First-principles data

## InAl₂Ga₃N₆ (P1, no. 1)
PBEsol results
me*: 0.20 mₑ

## LaYRhPd (Amm2, no. 38)
r2SCAN+rVV10 results
atomic volume: 22.7 A^3/atom

## Nb3MoRu2 (P4/mmm)
TM results
ΔHf: -0.23 eV/atom

## Ru₅Ge (P-3m1, no. 164), using the Fe₅Ge cell parameters
r2SCAN results
minimum optical phonon frequency ω_min at the Γ point (imaginary modes negative): -122.8 cm-1